First-principles data

| formula | space group | system | method | remark | result |
|---|---|---|---|---|---|
| orthorhombic CrYO3 | Pnma | (100)-plane biaxial strain: -2% | PBE | not the ground state | cell volume per atom 11 Å3/atom |
| monoclinic ZrSi3O8 | Pm | - | PBEsol | - | enthalpy of formation -2.9 eV/atom |